Simulation summary

| Crystal | Space group | Theory | States at the Fermi level [per eV per atom] |
|---|---|---|---|
| Ta4CoAs | I422, no. 97 | r2SCAN | 0.31 |